According to rev-vdW-DF2, an ordered monolayer of the thiol C11H25NS (R-SH → RS* + ½ H2, R = 11-aminoundecyl) on bare (111)-oriented nickel surface (coverage 3.85 molecules nm⁻², 1 per surface cell) (remark: not checked against measurements; uncertain by about 0.2 μB) has a change in the ferromagnetic slab's spin moment on coating of -0.3 μB per molecule.